Computed values

Formula	Space group	System	Theory	Effective mass of electrons [mₑ]
At2 Hg1	I-42d	-	LDA	0.09
PbCO3	Pmmn	-	rev-vdW-DF2	1.65
Ag2HgBr2I2	P1	-	LDA	0.17
Ge6SnSe8	R-3	-	r2SCAN+rVV10	0.68
monoclinic aluminum niobate	-	+1.5% uniaxial strain along [010], other dimensions held	WC	1.26
Mg3 Se7 Zn4	R3m	-	r2SCAN	0.16
F6 Hg1 Pt1	R-3	-	PBEsol	2.41
Hf3PtS8	P-3m1	-	vdW-DF2	0.70